Crystal  Symmetry  System  Functional  Result
AgMo  #65  -  SCAN  formation enthalpy 0.55 eV per atom
V₂Ti₂Si₃Ge  #6  under uniaxial strain of +1.2% in the [100] direction  DFT (r2SCAN)  unit-cell parameter a 4.965 Å; lattice parameter b 3.632 Å; c-axis lattice parameter 6.336 Å; density ρ 5.154 g/cc; average nearest-neighbor distance 2.466 Å; shortest Ti nearest-neighbour distance 2.514 Å